DFT results

## amorphous TiO₂ surface with an OH density of 4.1 nm⁻², bis(tert-butylimido)bis(dimethylamido)molybdenum adsorbed, in-plane cell area 1.46 nm²
r2SCAN+rVV10 results
remark: one patch of a glass that a learned potential made
nearest-neighbour distance from the molecule's N to surface Ti: 2.25 Å
nearest-neighbour distance from the molecule's Mo to surface O: 2.45 Å
maximum adsorption-induced Mo–N bond stretching in the molecule: 8 %
Bader charge of the adsorbate: 0.28 e

## bare TiN(100), bis(dimethylamino)dimethylsilane adsorbed, 1.16 nm² cell
r2SCAN+rVV10 results
nearest-neighbour distance from the molecule's N to surface Ti: 2.50 Å
maximum adsorption-induced Si–N bond stretching in the molecule: 4 %
Bader charge of the adsorbate: -0.07 e

## bare C54-TiSi2(001), aniline adsorbed, 1.57 nm² cell
r2SCAN+rVV10 results
remark: includes a rearrangement of the surface; the slab has a lower form
nearest-neighbour distance from the molecule's N to surface Ti: 2.30 Å
Bader charge of the adsorbate: -0.03 e